Computed values

crystal & space group & functional & phonon energy below which half of the resistivity at 77 K lies [meV] \\
\hline
ScGa2 & Imma & r²SCAN & 15 \\
La3Sn7 & Cmmm & r²SCAN & 3.1 \\
Ca3Ir4Ge4 & I-43m & PBEsol + SOC & 10 \\
BaCuIn2Ge & I4mm & r²SCAN & 11 \\
Sc3RhAl3Si2 & P-62m & r²SCAN & 20 \\
ScTiCu4In2 & P4/mmm & r²SCAN & 10 \\
V2CP MAX phase & P6_3/mmc & r²SCAN & 28 \\
ErCuSb2 & P4/nmm & r²SCAN & 10 \\
Sc3Zr5N8 & R-3m & r²SCAN & 22 \\
shandite Ni3Sn2S2 & - & PBEsol + SOC & 13 \\
TmAu3Al7 & R-3c & r²SCAN & 11 \\
YAgSb2 & P4/nmm & PBEsol + SOC & 13 \\